Computed values

Crystal	Space group	Theory	Calculated band gap [eV]
AgScS2	I-42d	PBEsol	1.63